Crystal & System & Functional & Remark & log10(k$_{des}$/s⁻¹) at 200 °C & log10(k$_{des}$/s⁻¹) at 300 °C & log10(k$_{des}$/s⁻¹) at 400 °C \\
\hline
MoO2Cl2 adsorbed on Mo/N-terminated β-Mo2N(001) & - & detailed balance with unit sticking on RPBE//rev-vdW-DF2 & the same calculation in rev-vdW-DF2 missed its lab check on binding energies & -18.4 & -11.9 & -7.4 \\
CH3I adsorbed on Ni/Si-terminated NiSi(111) & - & detailed balance with unit sticking on optB88-vdW//rev-vdW-DF2 & the same calculation in rev-vdW-DF2 missed its lab check on binding energies & 8.7 & 9.7 & 10.4 \\
PH$_3$* on Si-terminated CoSi$_2$(111) & - & detailed balance with unit sticking on optB88-vdW//rev-vdW-DF2 & the same calculation in rev-vdW-DF2 missed its lab check on binding energies & 5.2 & 7.2 & 8.5 \\
SiHBr3 adsorbed on Si-terminated hexagonal MoSi2(10-11) & - & detailed balance with unit sticking on rev-vdW-DF2 & this method missed its lab check on binding energies & 12.0 & 12.7 & 13.2 \\
SiCl$_4$ on tetragonal WSi$_2$(112) with Si termination & - & detailed balance with unit sticking on r²SCAN+rVV10//rev-vdW-DF2 & the same calculation in rev-vdW-DF2 missed its lab check on binding energies & 11.8 & 12.3 & 12.7 \\
CH$_3$CH(CH$_3$)OH on the Si/Ti-terminated C54 TiSi$_2$(131) surface (a < b < c setting) & - & detailed balance with unit sticking on r²SCAN+rVV10//rev-vdW-DF2 & the same calculation in rev-vdW-DF2 missed its lab check on binding energies & 0.2 & 3.0 & 4.9 \\
AlCl2F adsorbed on Al/Rh-terminated RhAl(110) & - & detailed balance with unit sticking on rev-vdW-DF2 & this method missed its lab check on binding energies; some starts fell apart, so it may be short-lived & -3.9 & -0.3 & 2.3 \\
AlF_ads on molybdenum (110) & - & detailed balance with unit sticking on optB88-vdW//rev-vdW-DF2 & the same calculation in rev-vdW-DF2 missed its lab check on binding energies & -10.3 & -5.8 & -2.7 \\
SiH$_3$OC(CH$_3$)(CHC(CH$_3$)(O)) adsorbed on Si-terminated NiSi$_2$(111) & - & detailed balance with unit sticking on rev-vdW-DF2 & this method missed its lab check on binding energies; a lower, chelated state may have been missed & 0.8 & 3.9 & 6.1 \\
SiHI$_3$ on Ni-terminated delta-Ni$_2$Si(100) (axes b < a < c) & - & detailed balance with unit sticking on r²SCAN+rVV10//rev-vdW-DF2 & the same calculation in rev-vdW-DF2 missed its lab check on binding energies; some starts fell apart, so it may be short-lived & -10.2 & -5.5 & -2.2 \\
surface-bound SiH$_3$CH$_3$ on (210)-oriented HfSi (silicon termination, axial lengths b < c < a) & - & detailed balance with unit sticking on RPBE//rev-vdW-DF2 & the same calculation in rev-vdW-DF2 missed its lab check on binding energies & 11.9 & 12.7 & 13.3 \\
CH$_3$CH$_2$NHCH$_3$_ads on ruthenium (10-15) & - & detailed balance with unit sticking on optB88-vdW//rev-vdW-DF2 & the same calculation in rev-vdW-DF2 missed its lab check on binding energies & -1.0 & 2.2 & 4.4 \\
SiBr$_3$I* on Si-terminated TaSi$_2$(10-12) & - & detailed balance with unit sticking on rev-vdW-DF2 & this method missed its lab check on binding energies & 11.6 & 12.5 & 13.1 \\
Al(CH$_3$)F$_2$_ads on rhodium (211) & - & detailed balance with unit sticking on rev-vdW-DF2 & this method missed its lab check on binding energies; some starts fell apart, so it may be short-lived & -2.3 & 1.0 & 3.3 \\
Al(N(CH3)2)2(iPr-amd) adsorbed on Al/Ni-terminated NiAl(110) & iPr-amd: N,N'-diisopropylacetamidinate & detailed balance with unit sticking on r²SCAN+rVV10//rev-vdW-DF2 & the same calculation in rev-vdW-DF2 missed its lab check on binding energies & 0.5 & 4.3 & 6.9 \\
adsorbed Al(C$_2$H$_5$)$_2$F on the Al-terminated γ-TiAl(110) surface & - & detailed balance with unit sticking on r²SCAN+rVV10//rev-vdW-DF2 & the same calculation in rev-vdW-DF2 missed its lab check on binding energies; the slab's lower magnetic state isn't used & -0.5 & 2.8 & 5.1 \\
surface-bound TiCl$_3$ on (210)-oriented TiSi (silicon termination, axial lengths b < c < a) & - & detailed balance with unit sticking on RPBE//rev-vdW-DF2 & the same calculation in rev-vdW-DF2 missed its lab check on binding energies & 0.0 & 3.2 & 5.3 \\
CH$_4$* on Si-terminated Mo$_3$Si(110) & - & detailed balance with unit sticking on optB88-vdW//rev-vdW-DF2 & the same calculation in rev-vdW-DF2 missed its lab check on binding energies & 10.8 & 10.9 & 11.0 \\
CH$_3$CCC(CH$_3$)O adsorbate on Ru/Si-terminated RuSi(110) in the CsCl structure & - & detailed balance with unit sticking on rev-vdW-DF2 & this method missed its lab check on binding energies & -6.6 & -1.9 & 1.4 \\
SiH$_3$Cl_ads on iridium (111) & - & detailed balance with unit sticking on rev-vdW-DF2 & this method missed its lab check on binding energies; some starts fell apart, so it may be short-lived & 11.1 & 11.7 & 12.1 \\
Al(CH3)F2 adsorbed on Al-terminated Al3Ta(110) & - & detailed balance with unit sticking on optB88-vdW//rev-vdW-DF2 & the same calculation in rev-vdW-DF2 missed its lab check on binding energies & -4.5 & -0.7 & 1.9 \\
CH$_3$F adsorbate on the N/Ti-terminated TiN(100) facet & - & detailed balance with unit sticking on optB88-vdW//rev-vdW-DF2 & the same calculation in rev-vdW-DF2 missed its lab check on binding energies & 10.7 & 11.3 & 11.8 \\
iodine adatom on the aluminum-terminated RuAl(100) surface & - & detailed balance with unit sticking on rev-vdW-DF2 & this method missed its lab check on binding energies & -18.8 & -13.1 & -9.1 \\
SiHF$_3$* on Si-terminated NbSi$_2$(10-12) & - & detailed balance with unit sticking on optB88-vdW//rev-vdW-DF2 & the same calculation in rev-vdW-DF2 missed its lab check on binding energies; some starts fell apart, so it may be short-lived & 12.4 & 12.7 & 13.0 \\